Computed values

| Compound | Symmetry | Case | Functional | Remark | Result |
|---|---|---|---|---|---|
| CuAg₃La₄ | P4/mmm, No. 123 | - | DFT (PBEsol) | - | lowest optical phonon at the zone centre (negative if imaginary) 36.48 cm⁻¹ |
| Zn₅SeTe₄ | Cm, No. 8 | - | Stillinger-Weber (force field) | without LO-TO splitting | highest zone-center phonon 305 cm-1 |
| W₂B | I4/mcm, No. 140 | tungsten-site germanium, 1 out of 16 | AM05 | doubtful: it includes the strain energy of another functional's geometry | substitution energy 1.95 eV |
| Cu₂Ni₃Co(100) surface | Pmn2₁, No. 31 | d_slab = 4.9 Å | DFT (PBEsol) | - | mean distance to the nearest neighbour 2.361 Å; distance between the film's outermost nuclei 3.630 Å; shortest distance between two atoms 2.290 Å |
| SiTe | Cmc2₁, No. 36 | sheet, 3-layer stack | HISS+SOC | - | electron affinity 3.72 eV |
| V2W | P63/mmc | (10-10) surface, 8.5 Å film | DFT (PBEsol) | - | density of states within about 0.2 eV of the Fermi level 0.964 states/eV per atom |
| MgI₂ | P3m1, No. 156 | iodine-site sulfur (site 3 of 6), 1 out of 24 | rVV10 | - | net spin moment of the cell 1 μB; largest spin moment on one atom 0.469 μB |
| GaIn₄Pt | P4/mmm, No. 123 | - | MACE-MPA-0 (machine-learned potential) | - | bulk modulus 52 GPa |